Calculated properties

formula & system & functional & remark & ¹⁷O QCC (C_Q) [MHz] \\
\hline
amorphous InGaZnO4 (cooled at 270 K/ps) & O atom (bonded to 1 In and 2 Ga; 3.69 Å from the defect) at an O vacancy holding one H (charge -1; as H on metal; the missing O was bonded to 1 In, 1 Ga and 2 Zn; nearest metals Ga at 1.9 Å, Zn at 2.4 Å, Zn at 2.5 Å, In at 2.9 Å and Ga at 3.4 Å) & HSE06 on r2SCAN geometries & such values missed their lab check; a learned potential made the glass; it may ionize in a larger cell; metals trap two of the electrons, and in HSE06 such forms are almost never as stable as charge +1 & 5.63 \\